{"compound": "CH3NC adsorbate on delta-Ni2Si(100) indexed with b < a < c, Ni termination, precovered with Si at 15.3 nm⁻²", "system": "1.05 nm² cell", "method": "rev-vdW-DF2", "remark": "this method missed its lab check on clean surfaces", "energy of formation from CH4(g), NH3(g) and H2(g) [eV]": 2.71, "change in adsorption energy relative to the clean surface (positive = weaker binding) [eV]": 0.28}
{"compound": "the reaction CH3CH(CH3)OH* → CH3C(CH3)OH* + H* on Ru(0001) precovered with 2.9 tmm per nm²", "system": "1.02 nm² cell, tmm: trimethylenemethane", "method": "harmonic transition-state theory on r²SCAN+rVV10//rev-vdW-DF2", "remark": "the same calculation in rev-vdW-DF2 missed its lab check on clean surfaces' barriers; may be too fast, as any rise to the separated fragments isn't counted", "log10 kf(200 °C) in s⁻¹": -0.1, "log10 kf(300 °C) in s⁻¹": 1.7, "log10 kf(400 °C) in s⁻¹": 3.0, "log₁₀ of the reaction probability per gas-surface collision at 300 °C, without blocking by the layer": -10.8}